First-principles data

zinc-blende AlP (No. 216) | PET-OMAD-S (machine-learned potential) | shear modulus (Hill average) 42.97 GPa | Young's modulus (Hill average) 109.9 GPa | elastic constant C11 121.3 GPa | elastic constant C12 63.67 GPa | elastic constant C44 56.20 GPa | Poisson's ratio (Hill average) 0.279